Q: What does PBEsol+D3(BJ) give for Sn4SeS4 in I4/m (remark: doubtful: it includes the strain energy of another functional's geometry)?
A: The energy of mixing from Sn4S5 and Sn4Se5 in the I4/m structure is 1.411 meV/atom.

Task: estimate the HSE06 result for Mg4PdZn2 in R-3m, No. 166.
Answer: density of states within about 0.2 eV of the Fermi level 0.272 states/eV per atom

Q: What does PBEsol give for CoAuSn4 in P4/mmm?
A: The lowest optical phonon at the zone centre (negative if imaginary) is 61.46 cm⁻¹.

Task: estimate the PBEsol result for a Ni3Fe(110) slab in P4/mmm, No. 123 (t_film = 5.2 Å).
Answer: density of states within about 0.2 eV of the Fermi level 1.344 states/eV per atom, spin polarisation near the Fermi level -68.92 % and largest spin moment on one atom 3.017 μB

Q: What does HSE06 give for Ba2PdGa2 in C2/m, No. 12 (remark: doubtful: it includes the strain energy of another functional's geometry)?
A: The energy of formation is -0.54 eV per atom.

Q: What does r2SCAN give for Sn substituting for Ga (site 1 of 3) in Sc4Ga3Ge in Pmm2 (1 in 12)?
A: The lattice constant a is 3.841 Å, the lattice constant b is 4.076 Å, the lattice constant c is 10.18 Å, the mean distance from the doped site to its 9 nearest neighbours is 2.908 Å and the change in volume per atom is 1.236 %.

Q: What does SevenNet-0 (machine-learned potential) give for the (11-20) surface of Co2NiCu3 in P3m1 (6.2 Å film)?
A: The surface energy is 1.80 J/m².

Q: What does LDA give for KNaCd2Sb2 in P-3m1?
A: The density of states within about 0.2 eV of the Fermi level is 0.052 states/eV per atom.

Q: What does r2SCAN+D3(BJ)-ATM give for Rh6CuAl5 in Cmmm?
A: The volume is 13.0 Å³ per atom.

Q: What does r2SCAN give for a CrPt5(010) slab in Cmmm, No. 65 (t_film = 17.5 Å)?
A: The net moment is 0.52 μB per atom.

Task: estimate the PBEsol result for an Y-for-Ca substitution (YCa) in Sr2CaCu2 in P4/mbm, No. 127 (1 out of 6).
Answer: density of states within about 0.4 eV of the Fermi level 0.662 states/eV per atom

Q: What does HSE06 give for the (100) surface of CaTi2Ir2 in I4/mmm (4.2 Å film)?
A: The density of states within about 0.2 eV of the Fermi level is 0.579 states/eV per atom.

Q: What does EV93 give for Na3AgAl2B2S8 in C2, No. 5?
A: The hole mass (harmonic mean over directions) is 1.243 m_e and the median energy of the optical transitions is 6.843 eV.

Task: estimate the r2SCAN+D3(BJ) result for a neutral Te monovacancy (VTe) (site 2 of 5) in ordered Sb2Se0.5Te2.5 in Cm, No. 8 (30-atom simulation cell).
Answer: calculated widest gap near the Fermi level 0.252 eV and calculated gap between filled and empty levels 0.252 eV

Q: What does HSE06 give for BaSrGeAs2 in P21, No. 4?
A: The median energy of the optical transitions is 3.621 eV.

Q: What does PET-MAD-S 1.6 (machine-learned potential) give for neutral antisite Sb on the S sublattice (SbS) in Ba4SbS2 in P21/m, No. 11 (28-site supercell, all Δμ = 0 relative to the elemental phases)?
A: The defect formation energy is 1.74 eV.